{"formula": "HfZrO4 (HZO)", "sg": "Pc, No. 7", "case": "silicon–magnesium complex (Si_Hf–Mg_Hf), alloy in an ordered configuration", "xc": "r²SCAN", "remark": "the host may rearrange around Mg_Hf–Si_Hf(0)", "transition level above valence band (0/-2) [eV]": 0.84}
{"formula": "LaZnPO", "sg": "P4/nmm, No. 129", "case": "zinc-site vacancy (V_Zn)", "xc": "HSE06", "remark": "further charges may be stable", "transition level above valence band (+2/0) [eV]": 0.10, "transition level below conduction band (+2/0) [eV]": 1.33, "transition level above valence band (0/-2) [eV]": 0.30, "transition level below conduction band (0/-2) [eV]": 1.13}